DFT results

Q: What does HSE06 give for the carbon-carbon pair (C_N–C_Si) in β-Si3N4 (charge +2, spin 1/2, on the N site with 3 Si at a mean 1.73 Å, about Cs symmetry, nucleus: N with 1 C at 1.36 Å and 2 Si at 1.80 to 1.86 Å, 2.4 Å from the atom with the most spin, mean of 2 alike)?
A: The principal ¹⁴N hyperfine value (smallest in size) is 9.98 MHz, the principal ¹⁴N hyperfine value (middle in size) is 10.1 MHz, the principal ¹⁴N hyperfine value (largest in size) is 13.8 MHz and the core-polarization part of the isotropic ¹⁴N hyperfine coupling is -0.89 MHz.